Relaxed structures from a DFT study of HCN adsorbed on Al/Sc-terminated Al3Sc(111) precovered with 12.1 N per nm²

They can include metastable forms and reference structures, such as a clean host or a free molecule. Learned potentials proposed many of the starting structures, and made any amorphous part.

A slab (Al48CHN15Sc16), relaxed in rev-vdW-DF2 with the first 32 atoms held:
81
Lattice="11.5808 0 0 -5.7904 10.0292 0 0 0 22.5" pbc="T T F"
Sc 0 0 6
Al 2.895 0 6
Sc 5.79 0 6
Al 8.686 0 6
Al -1.448 2.507 6
Al 1.448 2.507 6
Al 4.343 2.507 6
Al 7.238 2.507 6
Sc -2.895 5.015 6
Al 0 5.015 6
Sc 2.895 5.015 6
Al 5.79 5.015 6
Al -4.343 7.522 6
Al -1.448 7.522 6
Al 1.448 7.522 6
Al 4.343 7.522 6
Al 1.448 0.836 8.364
Al 4.343 0.836 8.364
Al 7.238 0.836 8.364
Al 10.133 0.836 8.364
Sc 0 3.343 8.364
Al 2.895 3.343 8.364
Sc 5.79 3.343 8.364
Al 8.686 3.343 8.364
Al -1.448 5.85 8.364
Al 1.448 5.85 8.364
Al 4.343 5.85 8.364
Al 7.238 5.85 8.364
Sc -2.895 8.358 8.364
Al 0 8.358 8.364
Sc 2.895 8.358 8.364
Al 5.79 8.358 8.364
Al -0.058 1.682 10.659
Al 7.252 4.195 10.674
Al 1.475 4.333 10.74
Al -2.831 6.623 10.723
Sc 0.043 6.814 10.731
Al -1.493 9.237 10.653
Al 1.517 9.267 10.661
Sc 2.782 1.722 10.816
Sc 8.686 1.806 10.812
Al 4.272 4.137 10.757
Sc 5.776 6.598 10.799
Al 2.886 6.678 10.827
Al -4.293 9.1 10.788
Al 4.333 9.192 10.8
Al 5.765 1.672 10.922
Al -1.283 4.291 11.016
N 5.697 1.519 12.829
N -4.153 8.938 12.768
N 4.284 9.11 12.78
N -1.018 4.345 13.037
Al 5.733 4.728 12.999
N 5.759 6.546 13.045
Al 8.622 0.094 13.068
Sc 0.139 0.208 13.088
N 2.676 1.7 13.118
N 8.668 1.988 13.093
Al 4.267 2.596 13.195
Sc -0.034 9.47 13.155
Al -2.721 9.938 13.23
Sc 8.542 4.69 13.293
Al 4.156 7.361 13.288
Al -1.213 2.568 13.421
Al 7.351 7.282 13.439
Al 0.534 5.304 13.505
N 0.238 7.065 14.038
Al 7.052 1.852 14.064
Al 1.472 2.596 14.15
N -0.037 1.695 14.442
N -2.978 6.39 14.367
Al -1.522 7.439 14.441
N -1.596 9.23 14.4
N 1.624 9.808 14.418
N 4.897 3.825 14.487
N 1.756 4.329 14.473
C 6.428 3.661 14.646
Al 1.717 7.967 14.704
N 3.235 7.01 14.82
Sc 3.379 5.069 15.268
H 6.778 4.242 15.516

A slab (Al48CHN15Sc16), relaxed in rev-vdW-DF2 with the first 32 atoms held:
81
Lattice="11.5808 0 0 -5.7904 10.0292 0 0 0 22.5" pbc="T T F"
Sc 0 0 6
Al 2.895 0 6
Sc 5.79 0 6
Al 8.686 0 6
Al -1.448 2.507 6
Al 1.448 2.507 6
Al 4.343 2.507 6
Al 7.238 2.507 6
Sc -2.895 5.015 6
Al 0 5.015 6
Sc 2.895 5.015 6
Al 5.79 5.015 6
Al -4.343 7.522 6
Al -1.448 7.522 6
Al 1.448 7.522 6
Al 4.343 7.522 6
Al 1.448 0.836 8.364
Al 4.343 0.836 8.364
Al 7.238 0.836 8.364
Al 10.133 0.836 8.364
Sc 0 3.343 8.364
Al 2.895 3.343 8.364
Sc 5.79 3.343 8.364
Al 8.686 3.343 8.364
Al -1.448 5.85 8.364
Al 1.448 5.85 8.364
Al 4.343 5.85 8.364
Al 7.238 5.85 8.364
Sc -2.895 8.358 8.364
Al 0 8.358 8.364
Sc 2.895 8.358 8.364
Al 5.79 8.358 8.364
Al 7.197 4.072 10.602
Al 1.472 4.165 10.611
Sc 2.836 1.63 10.701
Al -0.011 1.678 10.696
Al -2.764 6.701 10.664
Al 3.098 6.659 10.715
Al -4.292 9.172 10.667
Al 1.398 9.239 10.668
Al 5.649 1.571 10.798
Sc 8.637 1.639 10.79
Al -1.427 4.245 10.792
Sc 6 6.593 10.833
Al -1.474 9.165 11.003
Al 4.426 9.176 10.993
Al 4.32 4.128 11.064
Sc 0.167 6.739 11.064
N -1.407 4.316 12.71
N 4.498 9.208 12.932
N 8.648 1.708 12.958
Al 6.951 2.369 12.959
Al -1.265 2.524 13.004
N 4.014 4.003 12.966
Sc 8.221 4.944 13.053
Al 4.605 7.427 13.138
N 6.229 6.434 13.247
Sc 0.553 0.091 13.29
Sc 2.213 5.048 13.354
N 0.502 6.893 13.418
Al -1.091 7.961 13.55
Al 4.123 2.288 13.614
Al 9.315 0.328 14.021
Al 5.147 5.064 13.986
Al -0.587 5.391 13.987
N -2.303 6.523 14.078
Al -3.954 7.369 14.076
N 3.451 6.517 14.23
Al 2.009 7.71 14.256
N -0.555 1.507 14.396
N 2.555 1.684 14.417
N 5.829 2.241 14.494
C 6.451 3.659 14.544
N 0.777 4.322 14.65
N -4.269 8.984 14.678
N -1.113 9.389 14.728
Al 0.941 2.549 14.764
N 2.134 9.428 14.838
Al -2.81 9.991 14.842
Sc 6.248 0.374 15.333
H 7.143 3.737 15.405

A slab (Al48CHN15Sc16), relaxed in rev-vdW-DF2 with the first 32 atoms held:
81
Lattice="11.5808 0 0 -5.7904 10.0292 0 0 0 22.5" pbc="T T F"
Sc 0 0 6
Al 2.895 0 6
Sc 5.79 0 6
Al 8.686 0 6
Al -1.448 2.507 6
Al 1.448 2.507 6
Al 4.343 2.507 6
Al 7.238 2.507 6
Sc -2.895 5.015 6
Al 0 5.015 6
Sc 2.895 5.015 6
Al 5.79 5.015 6
Al -4.343 7.522 6
Al -1.448 7.522 6
Al 1.448 7.522 6
Al 4.343 7.522 6
Al 1.448 0.836 8.364
Al 4.343 0.836 8.364
Al 7.238 0.836 8.364
Al 10.133 0.836 8.364
Sc 0 3.343 8.364
Al 2.895 3.343 8.364
Sc 5.79 3.343 8.364
Al 8.686 3.343 8.364
Al -1.448 5.85 8.364
Al 1.448 5.85 8.364
Al 4.343 5.85 8.364
Al 7.238 5.85 8.364
Sc -2.895 8.358 8.364
Al 0 8.358 8.364
Sc 2.895 8.358 8.364
Al 5.79 8.358 8.364
Al 7.239 4.213 10.642
Al -1.511 9.177 10.575
Sc 2.865 1.649 10.724
Al -0.005 1.673 10.716
Sc 8.669 1.78 10.73
Al -4.321 9.183 10.712
Al 1.474 9.296 10.654
Al 1.492 4.239 10.796
Al 4.244 4.155 10.759
Al -2.839 6.689 10.76
Al 2.944 6.681 10.766
Al 5.751 1.703 10.93
Al -1.355 4.29 10.914
Sc 5.832 6.655 10.913
Al 4.386 9.218 10.883
Sc 0.069 6.825 10.99
N 5.365 1.539 12.813
N 4.299 9.154 12.838
N -1.132 4.233 12.889
Al 8.575 0.087 13.005
N 8.527 1.978 12.995
Al 5.569 4.708 13.01
Sc -0.406 9.512 13.129
Al -1.251 2.42 13.158
N 5.783 6.537 13.171
Sc 8.426 4.499 13.261
Al 0.483 5.067 13.329
Al 4.174 7.395 13.32
N 0.154 6.927 13.442
Sc -5.482 10.023 13.426
Al 3.997 2.428 13.66
Al 6.888 1.783 13.926
Al -1.521 7.141 14.248
Al 7.165 7.185 14.177
N 1.426 9.751 14.173
Al 1.52 7.89 14.305
N -0.27 1.646 14.42
N -2.979 6.123 14.402
N 2.726 1.484 14.531
N 4.794 3.875 14.549
C 6.317 3.589 14.594
N 1.526 4.291 14.621
Al 1.251 2.513 14.688
N 3.027 6.976 14.663
N -1.459 8.87 14.714
N -4.542 8.859 14.759
Al -2.989 9.739 14.903
Sc 3.211 5.089 15.251
H 6.766 4.127 15.446

A slab (Al48N14Sc16), relaxed in rev-vdW-DF2 with the first 32 atoms held:
78
Lattice="11.5808 0 0 -5.7904 10.0292 0 0 0 22.5" pbc="T T F"
Sc 0 0 6
Al 2.895 0 6
Sc 5.79 0 6
Al 8.686 0 6
Al -1.448 2.507 6
Al 1.448 2.507 6
Al 4.343 2.507 6
Al 7.238 2.507 6
Sc -2.895 5.015 6
Al 0 5.015 6
Sc 2.895 5.015 6
Al 5.79 5.015 6
Al -4.343 7.522 6
Al -1.448 7.522 6
Al 1.448 7.522 6
Al 4.343 7.522 6
Al 1.448 0.836 8.364
Al 4.343 0.836 8.364
Al 7.238 0.836 8.364
Al 10.133 0.836 8.364
Sc 0 3.343 8.364
Al 2.895 3.343 8.364
Sc 5.79 3.343 8.364
Al 8.686 3.343 8.364
Al -1.448 5.85 8.364
Al 1.448 5.85 8.364
Al 4.343 5.85 8.364
Al 7.238 5.85 8.364
Sc -2.895 8.358 8.364
Al 0 8.358 8.364
Sc 2.895 8.358 8.364
Al 5.79 8.358 8.364
Al 0 1.619 10.631
Sc 2.84 1.601 10.636
Al -1.408 4.224 10.617
Al -2.826 6.694 10.635
Al -4.319 9.161 10.65
Al 1.502 4.115 10.668
Al 7.139 4.134 10.665
Al 3.026 6.665 10.746
Al 1.396 9.252 10.704
Sc 8.636 1.709 10.817
Al 5.661 1.585 10.885
Sc 5.925 6.641 10.885
Al -1.489 9.155 10.978
Al 4.227 4.137 11.099
Sc 0.097 6.676 11.131
Al 4.372 9.174 11.105
N -0.963 4.471 12.5
Al -0.999 2.646 12.853
Sc 8.64 4.875 12.905
N 8.802 2.083 12.956
N 4.54 9.274 13.025
N 4.198 4.088 13.097
Al 6.98 2.352 13.155
Sc 0.642 0.118 13.285
Al 4.102 2.239 13.296
N 6.215 6.522 13.286
Al 5.89 4.702 13.369
N 0.488 7.053 13.373
Al 4.647 7.507 13.514
Al -1.125 8.014 13.547
Sc 2.478 5.243 13.572
Al 9.401 0.582 13.973
Al -0.388 5.487 13.989
N -2.211 6.473 14.069
Al -3.879 7.295 14.079
Al 1.885 8.053 14.135
N -0.431 1.626 14.323
N 2.625 1.699 14.34
N 3.235 6.895 14.402
N -4.164 8.951 14.627
Al 1.066 2.644 14.729
N 0.935 4.424 14.699
N 2.059 9.807 14.67
N -1.059 9.41 14.771
Al -2.753 10.021 14.835
Sc 6.189 0.565 15.312
